Simulation summary

With PBE force theorem, we obtain for Co9H (Immm, #71) (transition: Curie) a θCW (magnetic force theorem) of 1510 K, a magnon bandwidth W (force theorem) of 684 meV and a Dsw (magnetic force theorem) of 597 meV Å².